Simulation summary

Ru₄W₃Ta₂ (P3̄m1, #164) / DFT (PBEsol) / softest optical mode frequency at q = 0 (negative if unstable): 55.84 1/cm
Mg₅Be₂S₄Se₃ (R3m, #160) / HSE06 hybrid DFT / theoretical VBM–CBM gap: 3.71 eV
AlCdCu₄ (C2/m, #12) / DFT (PBEsol) / bulk elastic modulus: 134 GPa
Sr2Sc2O5 (P4/mmm) / DD-r2SCANH / theoretical Eg^dir: 4.518 eV